Calculated properties

Crystal, Method, Remark, p-type barrier height [eV]
InTc electrode on HfO₂, r2SCAN with HSE06 band edges, a learned potential made the glass; doubtful, 3.83